Mg$_7$NiO$_8$ (P4/mmm) was studied in r2SCAN+U, where its shear modulus μ equals 132 GPa and its Young's modulus E equals 315 GPa.